First-principles data

* beta-Ga$_2$O$_3$, N interstitial, μ$_{tot}$(q = +1) = 2 μB, μ$_{tot}$(q = 0) = 1 μB, q = +1 in a metastable atomic configuration: HSE06 hybrid DFT transition level above valence band (+1/0) 2.13 eV, transition level below conduction band (+1/0) 2.08 eV